Q: What does WC give for calcium tungsten selenide (CaWSe4) (I41/a) (remark: doubtful: it includes the strain energy of another functional's geometry)?
A: The energy of formation is -0.64 eV per atom.